Calculated properties

## RbCuSe in P4/nmm
r2SCAN results
heat of formation: -0.69 eV atom⁻¹

## neptunium trihydride in P63/mmc, #194
r2SCAN results
heat of formation: -0.56 eV atom⁻¹

## YPt2As in Pnma, #62
r2SCAN results
heat of formation: -1.06 eV atom⁻¹

## CsInSnTe4 in I-4, #82
r2SCAN+rVV10 results
heat of formation: -0.53 eV atom⁻¹

## (Se6)(NH3)2 in P-1, #2
r2SCAN+D4 results
heat of formation: -0.15 eV atom⁻¹

## Cs3CrF5 in P4/mbm, #127
r2SCAN results
heat of formation: -2.89 eV atom⁻¹

## Ba2BiF in Pnma
r2SCAN results
heat of formation: -2.24 eV atom⁻¹

## CsCo5S4 in C2/m, #12
r2SCAN results
heat of formation: -0.47 eV atom⁻¹

## ThRuTe in F-43m, #216
r2SCAN results
heat of formation: -0.84 eV atom⁻¹

## CoMnO2 in P21/c, #14
HSE06 results
heat of formation: -1.68 eV atom⁻¹

## Cs2KAcI6 in R3, #146
r2SCAN+rVV10 results
heat of formation: -1.76 eV atom⁻¹

## Pb2HgWO6 in C2
r2SCAN results
heat of formation: -1.56 eV atom⁻¹